DFT results

DFT-PBE run on zinc-blende boron nitride finished: calculated band gap = 4.47 eV [observed: band gap = 6.0 eV (cubic)]
HSE06@PBE run on KI (potassium iodide) (P63/mmc), at 3 GPa finished: calculated band gap = 5.04 eV [observed: KI (Fm-3m) at ambient pressure: band gap = 6.17 eV]
DFT-HSE06 run on Cr2CO (P-6m2) (remark: doubtful) finished: calculated band gap = 0.00 eV
DFT (LDA) run on Mo4S3Se4Te (Pm), -0.5% uniaxial strain along [010] finished: calculated band gap = 0.49 eV
DFT-r2SCAN run on Ti4ScHf3Si8 (Pm), +0.8% biaxial strain in the (001) plane finished: calculated band gap = 0.00 eV
DFT (LDA) run on Mo2WTaGe4Si4 (Imm2), at 20 GPa finished: calculated band gap = 0.00 eV
PBE0@PBE run on ordered Ga0.5Al0.5Sb (P3m1) finished: calculated band gap = 1.34 eV
HSE06@PBE run on CdZnGeO4 (Pmc21), at 4 GPa finished: calculated band gap = 2.52 eV
DFT-PBEsol run on ScGa2AlO6 (R3), -1.2% uniaxial strain along [0001] finished: calculated band gap = 4.10 eV
DFT-HSE06 run on SnZrS4, free-standing 2D crystal, on the lattice of TiSnS4 (remark: doubtful: the step to a band edge, which was taken from another method's bands, may not hold here) finished: calculated band gap = 0.88 eV
DFT (LDA) run on Sn2Ca3Te7 (I4/mmm), at 2 GPa finished: calculated band gap = 0.00 eV
PBE0@PBE run on Cd2SSe (Cm) finished: calculated band gap = 2.39 eV
DFT-r2SCAN run on alpha-lithium aluminum oxide (R-3m), -1.5% uniaxial strain along [0001] finished: calculated band gap = 7.51 eV
PBE0 run on InSc2YN4 (I-4m2), -3% uniaxial strain along [110] finished: calculated band gap = 2.34 eV
DFT-PBEsol run on ordered TiPtGe0.6Si0.4 (R3m), -1.2% biaxial strain in the (0001) plane finished: calculated band gap = 0.84 eV
DFT-HSE06 run on Rb3LiO2 (Pn-3m) finished: calculated band gap = 2.31 eV